Calculated properties

PoAlGaS₄ (space group I4̄) by r²SCAN+D4 => ΔH_f -0.83 eV atom⁻¹
HfNbW₂C₄ (space group Cmmm) by GGA-PBEsol => ΔH_f -0.34 eV atom⁻¹
La₄Sb₂S₃ (space group P3̄m1) by r²SCAN+D3(BJ) => ΔH_f -1.95 eV atom⁻¹
Ti4VC4 (space group I4/m) by PET-OMat-S (machine-learned potential) => ΔH_f -0.80 eV atom⁻¹
IrAl₂ (space group Immm) by RPA@r²SCAN (remark: doubtful: it includes the strain energy of another functional's geometry) => ΔH_f -0.78 eV atom⁻¹
Au₄Si (space group Im3̄m) by GGA-PBEsol => ΔH_f 0.02 eV atom⁻¹
Ca₂La₄Pd₃Pt₃ (space group I4/mmm) by PET-OMat-S (machine-learned potential) => ΔH_f -0.90 eV atom⁻¹
BaAu₂ (space group P6/mmm) by r2SCAN meta-GGA => ΔH_f -0.82 eV atom⁻¹
SrCaPb2O6 (space group Pmc21) by GGA-PBEsol => ΔH_f -1.81 eV atom⁻¹
Cu₂SnGaP₄ (space group I4̄) by r2SCAN meta-GGA => ΔH_f -0.07 eV atom⁻¹
palladium diphosphide (PdP₂) (space group C2/c) by PET-MAD-S 1.6 (machine-learned potential) => ΔH_f -0.50 eV atom⁻¹
Rb₂NaTa₃O₉ (space group P3̄m1) by r²SCAN+D3(BJ)-ATM => ΔH_f -2.87 eV atom⁻¹
SrMgCdN₂ (space group I4mm) by MACE-MPA-0 (machine-learned potential) => ΔH_f -0.19 eV atom⁻¹
MgCoNi₂C (space group P4/mmm) by DFT-LDA => ΔH_f -0.20 eV atom⁻¹
Ti2Ni (space group I4/mmm) by DFT-LDA => ΔH_f -0.33 eV atom⁻¹ [expt.: Ti2Ni (Fd-3m): formation enthalpy = -80.4 kJ/mol (298 K)]
sodium indate (NaInO₂) (space group R3m) by r2SCAN meta-GGA => ΔH_f -1.86 eV atom⁻¹
CaLaS2 (space group P4/mmm) by GGA-PBEsol => ΔH_f -2.20 eV atom⁻¹
Au3Ag (space group Cmmm) by r²SCAN+D3(BJ)-ATM+SOC => ΔH_f -0.05 eV atom⁻¹
Mg2Cd2HgTe5 (space group Imm2) by OFR2 (remark: doubtful: it includes the strain energy of another functional's geometry) => ΔH_f -0.59 eV atom⁻¹
ZnHg₄Se₂Te₃ (space group I4̄m2) by DFT-LDA => ΔH_f -0.16 eV atom⁻¹
NaScSeTe (space group R3m) by mBEEF => ΔH_f -1.54 eV atom⁻¹
BaCaNb₂B₈ (space group Immm) by TM (remark: doubtful: it includes the strain energy of another functional's geometry) => ΔH_f -0.44 eV atom⁻¹
PtAu3 (space group P4/mmm) by r2SCAN meta-GGA => ΔH_f 0.02 eV atom⁻¹
PbGaAlO₄ (space group P4/nbm) by MACE-MPA-0 (machine-learned potential) => ΔH_f -2.02 eV atom⁻¹
In₄Sb₃Se (space group I4̄2m) by HSE06 hybrid DFT => ΔH_f -0.22 eV atom⁻¹
Ca₃Cd₂As₄ (space group C2/m) by GAM => ΔH_f -0.40 eV atom⁻¹
Ca₄YScTe₆ (space group C2/m) by HSE06 hybrid DFT => ΔH_f -1.65 eV atom⁻¹
Zn₂Ga₂Sn₂Bi₅Sb (space group C2) by GGA-PBEsol => ΔH_f 0.09 eV atom⁻¹
Na2AgScCl6 (space group R-3) by MACE-MPA-0 (machine-learned potential) => ΔH_f -1.77 eV atom⁻¹
CrFe5Pd4 (space group Cmmm) by RPA@PBEsol (remark: doubtful: it includes the strain energy of another functional's geometry) => ΔH_f -0.01 eV atom⁻¹
Cu2Si (space group P-62m) by N12 => ΔH_f -0.15 eV atom⁻¹
TaNbCN (space group Imm2) by r²SCAN+rVV10 (remark: doubtful: it includes the strain energy of another functional's geometry) => ΔH_f -0.86 eV atom⁻¹